WSeTe [P6<sub>3</sub>mc, No. 186], 2D slab, 3 monolayers / DFT (LDA) (remark: doubtful) / ionization potential: 3.70 eV